At the PBEsol level, AlMg (space group #227) shows an average vF of 9.978 10⁵ m/s, a Drude plasma energy ħω_p averaged over directions of 10.21 eV and a bulk resistivity × MFP, directional mean of 6.270 10⁻¹⁶ Ω m².

At the PBE level, alpha-Ta2C (space group P-3m1) (remark: doubtful) shows an average vF of 4.187 10⁵ m/s.

At the PBE level, CuPt (space group P4/mmm) (at 3 GPa) shows an average vF of 4.160 10⁵ m/s.

According to PBEsol, InFeCo₂ (space group #225) (using the Co₂FeAl cell parameters) has an average vF of 5.373 10⁵ m/s and a maximum spin magnetic moment on a single atom of 2.672 Bohr magnetons.

At the LDA (VWN)+SOC level, TiSe2 (space group P-3m1) (on the lattice of HfSe2) shows an average vF of 2.656 10⁵ m/s.

At the PBEsol level, YbSiCO (space group #156) (using the EuSiCO cell parameters) (remark: doubtful) shows an average vF of 2.231 10⁵ m/s.

At the LDA level, In₂NAs (space group #156) (remark: doubtful) shows an average vF of 3.967 10⁵ m/s.

At the RPBE level, Ti2MnRh (space group P4/mmm) shows an average vF of 3.057 10⁵ m/s.

According to PBE, L12 Al₃Lu (space group #221) (remark: doubtful) has an average vF of 7.047 10⁵ m/s.

At the r2SCAN level, ScLa₃ (space group #44) (+1.2% [010] uniaxial strain) shows an average vF of 1.888 10⁵ m/s, a strain energy of 0.558 meV per atom and a σ (uniaxial, tension positive) of 0.530 GPa.

At the LDA level, Bi₂GaTl (space group #115) shows an average vF of 6.289 10⁵ m/s.

At the r2SCAN level, hcp silver (remark: doubtful) shows an average vF of 14.20 10⁵ m/s.